Relaxed structures from a DFT study of an O vacancy near the interface of amorphous SiO2 on β-Ga2O3(-201)

They can include metastable forms and reference structures, such as a clean host or a free molecule. Learned potentials proposed many of the starting structures, and made any amorphous part.

A reaction's end (FGa60HO155Si33), relaxed in r2SCAN:
250
Lattice="10.5862 0 0 0.3246 10.5813 0 0 0 27.0751" pbc="T T T"
Ga 8.022 0.602 0.409
Ga 4.112 6.89 0.352
Ga 10.299 2.888 0.639
Ga 1.782 4.785 0.665
O 3.542 5.187 0.811
O 9.81 1.108 0.853
O 5.86 7.193 0.905
O 8.085 9.396 0.9
O 1.468 3.043 1.093
O 8.965 6.52 1.059
O 2.089 0.312 1.244
Ga 6.408 8.857 1.335
O 10.765 8.879 1.266
O 6.972 1.658 1.427
O 6.336 4.485 1.442
O 3.065 8.019 1.44
O 4.151 2.393 1.465
O 5.162 10.129 1.511
O 9.111 3.859 1.576
O 0.866 5.999 1.671
Ga 4.595 4.108 2.194
Ga 0.195 0.083 2.288
Ga 5.346 1.228 2.341
Ga 7.479 3.254 2.313
Ga 6.639 6.113 2.307
Ga 9.067 8.473 2.287
Ga 2.511 2.115 2.395
Ga 3.564 9.625 2.441
Ga 9.736 5.464 2.528
Ga 1.494 7.558 2.45
O 7.248 8.004 2.982
O 0.835 1.543 3.302
O 1.738 9.33 3.34
O 9.565 10.066 3.268
O 5.822 2.891 3.45
O 3.024 3.696 3.381
O 7.998 5.314 3.44
O 5.12 5.695 3.357
O 10.094 7.295 3.411
O 3.536 0.764 3.456
O 6.408 0.104 3.627
O 8.575 2.292 3.655
O 0.181 4.392 3.721
O 4.591 8.555 3.682
O 2.361 6.545 3.79
Ga 8.072 0.62 4.164
Ga 10.274 2.696 4.19
Ga 1.894 4.825 4.229
Ga 4.093 6.882 4.248
Ga 6.253 9.048 4.264
Ga 1.605 9.438 5.23
Ga 3.482 0.953 5.302
Ga 5.654 3.099 5.257
Ga 7.835 5.242 5.284
Ga 10 7.336 5.281
O 3.284 9.856 5.841
O 5.164 1.424 5.866
O 7.344 3.571 5.855
O 9.526 5.665 5.879
O 1.092 7.786 5.852
O 0.119 0.065 5.99
O 7.951 0.735 6.039
O 6.647 6.444 5.999
O 8.79 8.536 5.969
O 2.325 2.167 6.054
O 10.161 2.83 6.058
O 4.5 4.28 6.057
O 1.744 4.929 6.089
O 3.916 7.048 6.092
O 6.084 9.186 6.082
Ga 9.46 10.062 7.012
Ga 6.169 0.383 7.118
Ga 0.775 1.581 7.059
Ga 8.371 2.479 7.054
Ga 2.966 3.686 7.101
Ga 10.581 4.561 7.091
Ga 5.121 5.813 7.08
Ga 2.156 6.683 7.069
Ga 7.27 7.947 7.087
Ga 4.308 8.82 7.108
O 9.582 1.236 8.052
O 1.184 3.329 8.136
O 9.026 3.965 8.143
O 3.352 5.432 8.099
O 0.613 6.097 8.108
O 5.525 7.567 8.079
O 2.761 8.216 8.095
O 7.698 9.701 8.066
O 4.932 10.374 8.104
O 6.853 1.898 8.158
O 10.492 8.982 8.22
O 1.784 0.515 8.301
O 6.171 4.744 8.29
O 8.329 6.846 8.264
O 3.996 2.63 8.352
Ga 10.023 7.308 8.794
Ga 1.594 9.417 8.83
Ga 5.67 3.089 8.941
Ga 7.854 5.174 8.864
Ga 3.461 0.963 8.966
Ga 9.46 1.353 9.884
Ga 3.215 5.558 9.949
Ga 5.359 7.705 9.941
Ga 7.528 9.85 9.934
Ga 1.062 3.443 10.01
O 7.084 8.124 10.392
O 9.256 10.268 10.389
O 4.91 6 10.452
O 0.516 1.793 10.569
O 2.74 3.906 10.593
O 9.922 7.357 10.646
O 4.285 8.973 10.644
O 7.753 5.235 10.728
O 2.114 6.811 10.716
O 1.418 9.465 10.665
O 6.066 0.392 10.792
O 3.251 1.179 10.778
O 5.681 3.265 10.8
O 10.451 4.605 10.855
O 8.415 2.298 11.174
Ga 0.568 6.216 11.636
Ga 8.085 7.066 11.569
Ga 10.332 9.203 11.589
Ga 2.789 8.418 11.693
Ga 5.845 4.949 11.765
Ga 1.602 0.733 11.892
Ga 6.532 1.866 11.933
Ga 8.871 4.148 11.899
Ga 3.662 2.831 11.992
Ga 4.781 10.473 11.953
O 8.768 8.664 12.451
O 10.5 0.181 12.641
O 6.5 6.477 12.606
O 3.051 10.034 12.676
Ga 9.228 1.424 12.832
O 4.88 1.619 12.772
O 0.86 7.912 12.804
O 2.047 2.338 12.915
O 4.308 4.46 12.85
O 1.531 5.182 12.907
O 9.135 5.99 12.858
O 3.793 7.339 12.907
O 7.183 3.699 13.022
O 5.822 9.382 13.19
O 7.596 0.756 13.278
O 9.792 3.11 13.26
Ga 3.172 5.769 13.473
Ga 7.605 9.522 13.539
Ga 0.931 3.583 13.655
Ga 5.518 7.63 13.698
Si 8.6 6.579 14.362
Si 0.735 7.897 14.438
O 7.523 7.82 14.512
Si 7.181 3.903 14.69
O 1.858 6.824 14.987
O 9.953 7.231 14.986
O 0.926 9.394 15.007
H 5.823 4.237 15.073
O 8.1 5.206 15.081
O 0.715 4.291 15.311
O 4.841 7.132 15.319
O 7.639 2.518 15.451
O 9.113 0.257 15.707
Si 1.531 5.498 15.946
O 3.14 5.051 15.979
Si 10.9 10.276 16.217
Si 7.986 1.244 16.392
F 4.594 2.858 16.37
O 0.864 0.994 16.667
Si 4.794 7.935 16.684
O 3.822 9.264 16.739
O 6.722 0.341 16.883
Si 3.646 3.915 17.032
O 6.311 8.427 17.056
O 0.808 6.051 17.261
O 2.226 3.245 17.358
O 10.829 9.23 17.443
O 8.708 1.781 17.736
Si 1.712 1.794 17.804
O 4.155 7.079 17.93
Si 6.64 9.729 17.948
O 3.079 0.998 18.069
O 7.781 4.178 18.218
Si 3.713 10.01 18.187
O 4.382 4.528 18.324
Si 10.674 6.15 18.706
O 9.055 6.354 18.748
O 5.242 9.979 18.789
Si 8.12 2.747 18.876
Si 4.756 5.99 18.948
O 6.351 6.263 18.932
Si 0.836 9.031 18.944
O 2.411 9.426 19.001
O 7.876 9.46 18.97
O 0.913 2.086 19.167
Si 7.742 5.5 19.162
O 0.458 4.765 19.437
O 0.704 7.479 19.395
O 6.75 2.16 19.513
O 10.409 9.962 19.829
O 9.249 2.899 20.022
Si 0.229 3.276 20.026
Si 8.838 9.753 20.247
O 4.149 6.11 20.44
O 7.728 5.027 20.707
O 7.897 0.436 21.033
Si 6.714 1.533 21.018
O 5.257 0.88 21.273
O 8.903 8.549 21.335
O 0.798 3.341 21.518
O 3.096 10.276 21.66
O 3.17 2.332 21.88
O 7.113 2.719 22.045
Si 7.112 4.342 22.045
Si 4.235 5.649 22.004
Si 3.85 0.886 22.067
O 5.547 4.723 22.183
Si 2.113 3.416 22.447
O 2.878 4.839 22.396
O 0.719 8.803 22.537
Si 9.661 8.657 22.773
Si 1.988 9.8 22.803
O 4.399 6.914 22.987
O 8.056 4.893 23.227
O 1.041 0.626 23.284
O 9.14 10.019 23.506
O 4.196 0.709 23.644
O 9.201 7.326 23.577
O 1.536 3.08 23.942
O 2.914 9.24 24.001
Si 8.15 6.213 24.162
O 6.648 6.732 24.333
Si 5.151 7.318 24.384
O 5.449 8.926 24.422
Si 0.853 1.702 24.46
Si 4.263 9.988 24.56
O 9.845 1.637 24.763
Si 8.944 0.253 24.899
O 8.654 5.76 25.613
O 4.229 6.914 25.627
O 7.637 0.69 25.704
O 1.557 1.315 25.871
O 9.986 9.73 25.871
O 4.05 10.466 26.095
O 10.747 7.222 26.274
O 1.835 9.27 26.391
Si 2.24 0.096 26.695
O 10.709 4.635 26.697
Si 0.358 8.757 26.688
Si 9.749 6.017 26.752

A reaction's end (FGa60HO155Si33), relaxed in r2SCAN:
250
Lattice="10.5862 0 0 0.3246 10.5813 0 0 0 27.0751" pbc="T T T"
Ga 4.094 6.808 0.291
Ga 7.983 0.589 0.37
Ga 10.25 2.896 0.651
Ga 1.748 4.762 0.699
O 9.768 1.113 0.84
O 3.499 5.157 0.875
O 5.812 7.167 0.895
O 8.041 9.392 0.897
O 1.411 3.031 1.135
O 8.969 6.565 1.081
O 2.068 0.342 1.205
Ga 6.366 8.833 1.312
O 10.768 8.895 1.264
O 6.934 1.641 1.41
O 3.027 7.993 1.364
O 4.109 2.379 1.479
O 6.285 4.476 1.467
O 5.125 10.11 1.501
O 9.058 3.872 1.581
O 0.818 5.982 1.69
Ga 4.551 4.084 2.229
Ga 0.138 0.075 2.278
Ga 5.309 1.207 2.336
Ga 7.433 3.236 2.311
Ga 6.573 6.106 2.335
Ga 9.028 8.442 2.263
Ga 2.468 2.087 2.407
Ga 1.478 7.545 2.428
Ga 3.517 9.605 2.398
Ga 9.684 5.463 2.56
O 7.187 7.991 2.973
O 0.782 1.512 3.319
O 1.706 9.311 3.325
O 9.514 10.043 3.262
O 2.976 3.664 3.416
O 5.074 5.673 3.4
O 10.035 7.285 3.428
O 3.483 0.735 3.455
O 5.776 2.869 3.461
O 7.944 5.311 3.46
O 6.354 0.092 3.633
O 8.525 2.269 3.656
O 10.713 4.372 3.74
O 4.527 8.535 3.666
O 2.312 6.528 3.788
Ga 8.024 0.595 4.17
Ga 10.221 2.673 4.205
Ga 1.84 4.81 4.241
Ga 4.036 6.871 4.266
Ga 6.184 9.037 4.258
Ga 1.529 9.421 5.221
Ga 3.399 0.934 5.299
Ga 5.579 3.08 5.268
Ga 7.757 5.224 5.301
Ga 9.921 7.322 5.293
O 3.202 9.838 5.848
O 5.079 1.406 5.878
O 7.268 3.551 5.872
O 9.447 5.649 5.899
O 1.016 7.772 5.857
O 0.035 0.035 6.009
O 6.564 6.417 6.025
O 8.707 8.512 5.996
O 7.873 0.714 6.05
O 2.241 2.14 6.073
O 10.078 2.808 6.076
O 4.421 4.256 6.076
O 1.665 4.914 6.102
O 3.834 7.031 6.107
O 5.999 9.163 6.082
Ga 9.372 10.04 7.039
Ga 6.08 0.361 7.123
Ga 0.684 1.556 7.081
Ga 8.286 2.455 7.075
Ga 2.881 3.665 7.113
Ga 10.494 4.542 7.105
Ga 5.034 5.79 7.101
Ga 2.068 6.667 7.083
Ga 7.18 7.926 7.106
Ga 4.216 8.8 7.118
O 9.48 1.218 8.09
O 1.092 3.311 8.15
O 3.26 5.413 8.116
O 0.523 6.078 8.13
O 5.427 7.549 8.097
O 2.667 8.199 8.114
O 7.595 9.681 8.084
O 4.843 10.352 8.123
O 6.762 1.874 8.181
O 8.938 3.943 8.174
O 1.685 0.487 8.321
O 6.075 4.717 8.319
O 8.227 6.817 8.298
O 10.39 8.953 8.253
O 3.901 2.61 8.374
Ga 9.922 7.277 8.825
Ga 7.755 5.144 8.898
Ga 1.494 9.392 8.858
Ga 3.361 0.942 8.973
Ga 5.576 3.061 8.974
Ga 9.312 1.358 9.935
Ga 0.946 3.425 10.02
Ga 3.109 5.538 9.966
Ga 5.236 7.685 9.957
Ga 7.391 9.847 9.95
O 6.96 8.113 10.404
O 9.116 10.267 10.413
O 4.798 5.979 10.475
O 0.383 1.784 10.579
O 2.614 3.893 10.613
O 2.011 6.79 10.747
O 9.798 7.311 10.682
O 4.152 8.935 10.681
O 1.287 9.441 10.693
O 5.952 0.393 10.84
O 3.12 1.155 10.785
O 5.563 3.244 10.83
O 7.636 5.192 10.774
O 10.354 4.589 10.904
O 8.289 2.315 11.287
Ga 7.949 7.042 11.579
Ga 10.195 9.19 11.605
Ga 0.487 6.197 11.673
Ga 2.663 8.385 11.749
Ga 5.701 4.924 11.813
Ga 1.458 0.711 11.895
Ga 8.79 4.142 11.94
Ga 6.38 1.873 12.018
Ga 3.514 2.813 12.008
Ga 4.631 10.467 11.954
O 8.629 8.647 12.457
O 10.352 0.183 12.647
O 6.343 6.483 12.62
O 2.906 10.019 12.694
O 4.71 1.594 12.806
O 0.7 7.873 12.825
O 1.89 2.322 12.911
O 4.157 4.431 12.864
O 8.914 5.919 12.919
Ga 9.103 1.426 12.97
O 1.381 5.181 13.012
O 3.626 7.304 13.008
O 6.797 3.653 13.2
O 5.668 9.39 13.177
O 7.454 0.764 13.37
O 9.648 3.138 13.367
Ga 7.45 9.528 13.517
Ga 3.056 5.712 13.604
Ga 0.825 3.555 13.738
Ga 5.36 7.652 13.713
Si 8.352 6.58 14.365
Si 0.536 7.876 14.462
O 7.351 7.867 14.499
Si 6.7 3.874 14.85
O 9.75 7.178 14.962
O 0.796 9.381 14.961
O 7.616 5.258 15.101
O 1.654 6.866 15.083
O 4.848 7.22 15.408
O 0.83 4.168 15.463
O 9.302 0.569 15.57
O 7.433 2.6 15.583
O 3.22 5.191 15.62
Si 1.562 5.492 15.981
Si 0.517 10.538 16.055
O 1.261 1.193 16.177
Si 4.413 4.137 16.237
O 3.42 2.839 16.296
Si 8.094 1.351 16.388
H 7.855 5.859 16.525
Si 4.87 8.024 16.77
O 3.895 9.341 16.845
O 6.931 0.355 16.912
F 8.19 6.595 17.028
O 6.385 8.52 17.1
Si 2.269 2.064 17.153
O 0.931 5.917 17.383
O 0.53 9.724 17.443
O 8.933 1.862 17.659
O 4.779 4.618 17.776
O 4.328 7.128 18.03
Si 6.793 9.787 17.993
O 3.179 1.119 18.066
O 1.448 2.986 18.221
O 8.141 4.261 18.249
Si 3.863 10.162 18.255
Si 4.994 5.892 18.82
O 5.407 10.139 18.814
Si 8.535 2.825 18.875
Si 0.354 6.277 18.866
Si 1.043 9.297 18.921
O 6.563 6.223 19.039
O 8.029 9.482 19.004
O 2.613 9.618 19.147
O 9.355 6.393 19.167
O 0.941 7.72 19.221
Si 7.997 5.527 19.268
O 7.198 2.239 19.592
Si 0.822 3.45 19.659
O 9.871 2.936 19.777
O 0.912 5.064 19.772
O 10.559 10.087 19.863
O 4.324 5.758 20.298
Si 9.013 9.755 20.271
O 7.925 4.874 20.75
Si 6.964 1.544 21.049
O 1.58 2.913 20.966
O 8.076 0.392 21.116
O 5.467 0.941 21.202
O 9.117 8.513 21.306
O 3.316 10.289 21.734
Si 4.399 5.524 21.926
Si 7.3 4.274 22.111
Si 4.181 0.778 22.177
O 7.334 2.655 22.158
O 5.732 4.654 22.216
Si 2.358 3.277 22.339
O 3.027 4.747 22.328
O 3.577 2.243 22.396
O 0.891 8.763 22.548
Si 9.827 8.613 22.766
Si 2.168 9.762 22.821
O 4.509 6.826 22.904
O 1.177 0.552 23.32
O 8.258 4.833 23.278
O 9.26 9.956 23.498
O 4.722 0.333 23.631
O 1.378 3.087 23.648
O 9.323 7.292 23.564
O 3.081 9.163 24.01
Si 8.261 6.191 24.155
O 6.722 6.617 24.22
Si 0.874 1.719 24.37
Si 5.193 7.098 24.392
O 9.881 1.583 24.709
Si 4.423 9.843 24.651
O 5.474 8.656 24.803
Si 8.969 0.217 24.878
O 4.26 6.524 25.57
O 7.649 0.692 25.651
O 8.685 5.84 25.657
O 1.618 1.462 25.807
O 9.916 9.694 25.912
O 4.06 10.542 26.069
O 0.243 7.231 26.317
O 1.801 9.396 26.309
Si 2.242 0.203 26.642
O 10.697 4.637 26.715
Si 0.378 8.787 26.689
Si 9.787 6.055 26.791

A reaction's end (FGa60HO155Si33), relaxed in r2SCAN:
250
Lattice="10.5862 0 0 0.3246 10.5813 0 0 0 27.0751" pbc="T T T"
Ga 4.113 6.878 0.325
Ga 8.021 0.594 0.415
Ga 10.295 2.878 0.643
Ga 1.778 4.775 0.664
O 3.539 5.179 0.799
O 9.811 1.097 0.857
O 5.856 7.183 0.896
O 8.084 9.387 0.903
O 1.465 3.032 1.092
O 8.961 6.507 1.058
O 2.094 0.298 1.245
Ga 6.406 8.846 1.334
O 10.764 8.869 1.268
O 6.971 1.649 1.435
O 6.332 4.474 1.445
O 3.07 8.005 1.432
O 4.151 2.384 1.47
O 5.163 10.12 1.517
O 9.108 3.848 1.583
O 0.864 5.987 1.674
Ga 4.591 4.101 2.195
Ga 0.194 0.071 2.291
Ga 7.476 3.246 2.322
Ga 6.633 6.104 2.307
Ga 9.065 8.462 2.29
Ga 5.344 1.219 2.35
Ga 2.51 2.106 2.396
Ga 1.501 7.545 2.446
Ga 3.564 9.613 2.442
Ga 9.733 5.454 2.531
O 7.242 7.992 2.981
O 0.834 1.533 3.304
O 1.739 9.316 3.342
O 9.564 10.054 3.272
O 3.02 3.689 3.381
O 7.992 5.301 3.443
O 5.115 5.686 3.359
O 10.087 7.281 3.415
O 3.535 0.754 3.461
O 5.82 2.882 3.458
O 6.407 0.093 3.634
O 8.575 2.279 3.662
O 0.179 4.382 3.727
O 4.588 8.544 3.686
O 2.359 6.535 3.794
Ga 8.072 0.607 4.171
Ga 10.274 2.685 4.195
Ga 1.891 4.816 4.236
Ga 4.09 6.871 4.256
Ga 6.249 9.037 4.268
Ga 1.606 9.422 5.235
Ga 3.479 0.941 5.307
Ga 5.653 3.087 5.266
Ga 7.832 5.23 5.288
Ga 10 7.321 5.286
O 3.283 9.843 5.846
O 5.162 1.411 5.874
O 7.344 3.558 5.862
O 9.524 5.65 5.885
O 1.091 7.771 5.859
O 0.12 0.049 5.997
O 7.951 0.721 6.046
O 6.645 6.43 6.008
O 8.791 8.521 5.976
O 2.325 2.155 6.065
O 10.161 2.817 6.064
O 4.498 4.267 6.069
O 1.743 4.917 6.097
O 3.914 7.033 6.1
O 6.082 9.172 6.087
Ga 9.462 10.045 7.02
Ga 6.167 0.369 7.124
Ga 0.775 1.565 7.068
Ga 8.371 2.465 7.059
Ga 2.964 3.675 7.115
Ga 10.579 4.548 7.098
Ga 5.118 5.801 7.092
Ga 2.155 6.669 7.083
Ga 7.271 7.933 7.094
Ga 4.306 8.808 7.116
O 9.58 1.221 8.058
O 1.181 3.316 8.146
O 3.348 5.419 8.116
O 0.609 6.082 8.118
O 5.523 7.556 8.088
O 2.759 8.205 8.104
O 7.696 9.686 8.071
O 4.929 10.36 8.116
O 6.853 1.883 8.165
O 9.027 3.949 8.155
O 10.491 8.968 8.236
O 1.782 0.501 8.312
O 6.173 4.731 8.297
O 8.331 6.835 8.275
O 3.997 2.617 8.367
Ga 10.026 7.293 8.815
Ga 1.596 9.403 8.85
Ga 7.854 5.163 8.872
Ga 3.457 0.951 8.977
Ga 5.674 3.077 8.951
Ga 9.449 1.343 9.888
Ga 7.518 9.834 9.936
Ga 1.057 3.429 10.021
Ga 3.209 5.543 9.975
Ga 5.354 7.688 9.95
O 7.08 8.109 10.399
O 9.242 10.26 10.398
O 4.911 5.98 10.453
O 0.501 1.782 10.579
O 2.735 3.884 10.603
O 7.763 5.227 10.738
O 2.103 6.803 10.722
O 9.927 7.341 10.668
O 4.274 8.938 10.678
O 1.417 9.457 10.683
O 6.048 0.371 10.791
O 3.234 1.157 10.792
O 5.704 3.255 10.808
O 10.47 4.593 10.902
O 8.4 2.291 11.183
Ga 8.086 7.053 11.576
Ga 10.323 9.186 11.589
Ga 0.593 6.202 11.686
Ga 2.785 8.373 11.74
Ga 5.823 4.94 11.781
Ga 1.588 0.705 11.9
Ga 6.511 1.842 11.925
Ga 8.867 4.141 11.904
Ga 3.636 2.82 12.02
Ga 4.759 10.454 11.958
O 8.757 8.658 12.461
O 10.481 0.169 12.643
O 6.496 6.467 12.612
O 3.038 10.009 12.697
Ga 9.211 1.411 12.828
O 4.864 1.601 12.777
O 4.309 4.429 12.846
O 0.853 7.914 12.82
O 2.019 2.325 12.936
O 9.136 5.993 12.88
O 1.571 5.185 12.967
O 3.773 7.268 12.951
O 7.177 3.718 13.064
O 5.802 9.372 13.194
O 7.573 0.756 13.284
O 9.764 3.097 13.272
Ga 7.584 9.518 13.537
Ga 0.904 3.591 13.659
Ga 3.225 5.699 13.656
Ga 5.498 7.617 13.7
Si 8.596 6.605 14.37
O 7.494 7.821 14.518
Si 0.716 7.939 14.454
Si 7.255 3.923 14.702
O 9.923 7.293 15.002
O 0.917 9.446 14.988
O 8.132 5.226 15.111
O 1.806 6.881 15.052
F 5.803 4.328 15.189
O 0.579 4.331 15.297
O 4.819 7.151 15.336
O 7.623 2.545 15.482
O 9.097 0.285 15.691
O 3.081 5 15.716
Si 1.456 5.503 15.914
H 4.456 2.801 16.235
Si 10.894 10.327 16.196
Si 7.983 1.258 16.404
O 0.844 1.058 16.627
Si 4.769 7.971 16.689
O 3.804 9.305 16.729
Si 3.676 3.878 16.814
O 6.704 0.376 16.885
O 6.284 8.466 17.063
O 2.209 3.326 17.249
O 0.834 6.016 17.292
O 10.826 9.285 17.425
O 8.716 1.772 17.748
Si 1.71 1.881 17.737
O 4.128 7.118 17.935
O 3.076 1.072 17.988
Si 6.617 9.766 17.954
O 4.401 4.558 18.093
O 7.822 4.177 18.201
Si 3.695 10.082 18.159
Si 10.68 6.18 18.72
O 9.058 6.377 18.738
O 5.217 10.047 18.777
Si 8.14 2.753 18.883
Si 4.752 5.957 18.858
O 6.347 6.244 18.858
Si 0.829 9.085 18.925
O 2.394 9.518 18.986
O 7.851 9.488 18.975
O 0.939 2.171 19.115
Si 7.744 5.508 19.131
O 0.708 7.53 19.366
O 6.762 2.181 19.518
O 0.451 4.826 19.511
O 10.393 9.998 19.815
O 9.268 2.908 20.028
Si 0.243 3.31 20.031
Si 8.83 9.771 20.244
O 4.165 5.986 20.369
O 7.706 5.041 20.679
O 7.902 0.451 21.04
Si 6.723 1.548 21.023
O 5.27 0.889 21.28
O 8.906 8.564 21.327
O 0.811 3.315 21.523
O 3.108 10.277 21.661
O 3.187 2.33 21.89
O 7.135 2.73 22.045
Si 7.125 4.353 22.031
Si 4.245 5.622 21.963
Si 3.863 0.884 22.075
O 5.558 4.711 22.193
O 2.882 4.835 22.385
Si 2.124 3.409 22.452
O 0.721 8.812 22.522
Si 9.664 8.671 22.765
Si 1.993 9.802 22.798
O 4.406 6.909 22.927
O 8.087 4.908 23.197
O 1.05 0.629 23.283
O 9.15 10.032 23.504
O 9.204 7.342 23.572
O 4.202 0.7 23.652
O 1.55 3.079 23.949
O 2.911 9.232 23.997
Si 8.157 6.22 24.145
O 6.645 6.716 24.298
Si 5.146 7.299 24.342
O 5.446 8.907 24.391
Si 0.869 1.698 24.466
Si 4.265 9.97 24.556
O 9.863 1.633 24.78
Si 8.954 0.253 24.905
O 8.652 5.767 25.601
O 4.233 6.893 25.593
O 7.646 0.691 25.708
O 1.583 1.302 25.869
O 9.985 9.718 25.87
O 4.06 10.431 26.097
O 10.748 7.212 26.278
O 1.834 9.258 26.391
Si 2.251 0.078 26.697
O 10.7 4.625 26.698
Si 9.742 6.009 26.748
Si 0.357 8.747 26.69
